Simulation summary

formula  space group  system  method  remark  result
PtCoO4  I41md  ferromagnetic configuration  DFT-LDA  -  D(E) averaged from about 0.4 eV below to about 0.4 eV above EF 0.684 states/eV per atom; spin polarisation in the vicinity of the Fermi level -5.47 %; highest spin moment of any atom 0.986 Bohr magnetons
high-pressure cubic palladium difluoride  -  -  DFT-LDA  -  D(E) averaged from about 0.4 eV below to about 0.4 eV above EF 0.723 states/eV per atom
C10H4P2S2  P21/c  -  DFT-LDA  doubtful: the k-mesh, or the interpolation on it, may be too coarse  D(E) averaged from about 0.4 eV below to about 0.4 eV above EF 0.123 states/eV per atom
AlHf4C3  P63/mmc  ε_biax = +1% in the (11-20) plane  r2SCAN meta-GGA  -  D(E) averaged from about 0.4 eV below to about 0.4 eV above EF 0.211 states/eV per atom; strain-induced change in total energy 3.608 meV per atom; mean in-plane normal stress in the tension-positive convention 3.929 GPa
Fe6ScGe4  R-3m  parallel spins  DFT (PBEsol)  -  D(E) averaged from about 0.4 eV below to about 0.4 eV above EF 1.002 states/eV per atom; spin polarisation in the vicinity of the Fermi level -38.87 %; highest spin moment of any atom 1.705 Bohr magnetons
Ag6Ti2HfMg3  Cmmm  uniaxial strain ∥ [100]: -2%  DFT (PBEsol)  -  D(E) averaged from about 0.4 eV below to about 0.4 eV above EF 0.737 states/eV per atom; spin polarisation in the vicinity of the Fermi level 2.26 %; highest spin moment of any atom 0.646 Bohr magnetons; strain-induced change in total energy 1.511 meV per atom; σ_uniaxial (tensile > 0) -1.211 GPa
Al6Se3S2  R-3m  in the In6Se3S2 lattice  DFT (PBEsol)  -  D(E) averaged from about 0.4 eV below to about 0.4 eV above EF 0.193 states/eV per atom
Ni2AuCuIn8  P422  -  optPBE-vdW  -  D(E) averaged from about 0.4 eV below to about 0.4 eV above EF 0.466 states/eV per atom
Sn2In3AlMn6Zr  P-6m2  treated as non-magnetic  DFT (PBEsol)  -  D(E) averaged from about 0.4 eV below to about 0.4 eV above EF 1.520 states/eV per atom; energy relative to the FM-initialized state 231.9 meV per Mn atom
Zn4Ni2ScY5  C2/m  ε_biax = +2% in the (001) plane  r²SCAN+rVV10+SOC  -  D(E) averaged from about 0.4 eV below to about 0.4 eV above EF 0.649 states/eV per atom
TaW3S7Te  P3m1  -  SCAN+rVV10  -  D(E) averaged from about 0.4 eV below to about 0.4 eV above EF 0.218 states/eV per atom
Pt6CuMn  I4/mmm  -  DFT (PBEsol)  -  D(E) averaged from about 0.4 eV below to about 0.4 eV above EF 0.948 states/eV per atom; highest spin moment of any atom 3.683 Bohr magnetons
Mo4VNb  P21/m  -  r2SCAN meta-GGA  -  D(E) averaged from about 0.4 eV below to about 0.4 eV above EF 0.543 states/eV per atom
MnPd5As  P4/mmm  -2% biaxial strain in the (001) plane  r2SCAN meta-GGA  not the ground state  D(E) averaged from about 0.4 eV below to about 0.4 eV above EF 0.353 states/eV per atom; highest spin moment of any atom 4.209 Bohr magnetons
PtTaSe4  P-3m1  ordering with P-3m1 symmetry, 50% of pairs unlike  rev-vdW-DF2  doubtful: the cell's symmetry or starting geometry may have kept it from a lower structure  D(E) averaged from about 0.4 eV below to about 0.4 eV above EF 0.471 states/eV per atom; total energy with respect to the P-3m1 configuration with 0% unlike-atom pairs 65.42 meV per atom
TaVS4  P2/c  -  HSE06 hybrid DFT  -  D(E) averaged from about 0.4 eV below to about 0.4 eV above EF 0.421 states/eV per atom
Zr5Se6Te4  P-3m1  -  r2SCAN meta-GGA  -  D(E) averaged from about 0.4 eV below to about 0.4 eV above EF 0.230 states/eV per atom
Zn8Cd3  C2/m  -  WC  -  D(E) averaged from about 0.4 eV below to about 0.4 eV above EF 0.280 states/eV per atom
Cu4NdLa2Mg4  Immm  -  DFT (PBEsol)  doubtful: the cells may be in different spin or electronic states, so their differences needn't come from the stated change  D(E) averaged from about 0.4 eV below to about 0.4 eV above EF 1.299 states/eV per atom; spin polarisation in the vicinity of the Fermi level 47.45 %; highest spin moment of any atom 3.215 Bohr magnetons
GaCr3C2  P63/mmc  uniaxial strain ∥ [11-20]: +0.5%  HSEsol  -  D(E) averaged from about 0.4 eV below to about 0.4 eV above EF 0.295 states/eV per atom; spin polarisation in the vicinity of the Fermi level 30.20 %; highest spin moment of any atom 2.147 Bohr magnetons
Co6ZrSi6  P6/mmm  +3.38% [1-100]/[0001] shear strain  r2SCAN meta-GGA  -  D(E) averaged from about 0.4 eV below to about 0.4 eV above EF 0.537 states/eV per atom; strain-induced change in total energy 5.576 meV per atom; shear stress τ 4.464 GPa
NiV6P  P3  -  r²SCAN+rVV10  -  D(E) averaged from about 0.4 eV below to about 0.4 eV above EF 1.031 states/eV per atom
Pt4TaS6Se4  P3m1  -  DFT-LDA  -  D(E) averaged from about 0.4 eV below to about 0.4 eV above EF 0.227 states/eV per atom
Co8W3Mo  P-4m2  -  r2SCAN meta-GGA  -  D(E) averaged from about 0.4 eV below to about 0.4 eV above EF 1.037 states/eV per atom; spin polarisation in the vicinity of the Fermi level -30.14 %; highest spin moment of any atom 1.909 Bohr magnetons